Computed values

substitutional As at the Zr site 1.1 Å below the Si-terminated ZrSi2(021) surface (c shortest, b longest axis, As relaxes away from the substitutional position) was studied in rev-vdW-DF2 (remark: metastable, as a structure with a displaced host atom lies lower), where its height h of As above the top atoms of the bare surface equals -0.89 Å, its deviation of the arsenic atom from the regular lattice position equals 0.81 Å, its minimum As–Si interatomic distance equals 2.38 Å, its atoms-in-molecules (AIM) charge of arsenic equals -0.41 e and its maximum host-atom displacement equals 0.40 Å.